According to HSE06+SOC, mobile electrons in Ba2V2O7 (P-1, triclinic) (remark: The electrons are so heavy that they may hop rather than move in bands, which the calculation assumes) has a Seebeck coefficient at 600 K and a carrier concentration of 1e+18 cm⁻³ of -790 μV/K, a Seebeck coefficient at 600 K and a carrier concentration of 1e+19 cm⁻³ of -591 μV/K, a Seebeck coefficient at 600 K and a carrier concentration of 1e+20 cm⁻³ of -393 μV/K and a Seebeck coefficient at 600 K and a carrier concentration of 1e+21 cm⁻³ of -194 μV/K.
At the r²SCAN level, Ba2LaTaO6 (P2_1/c, monoclinic) shows a calculated smallest direct gap of 4.23 eV and a calculated E_gap with SO coupling of 4.11 eV.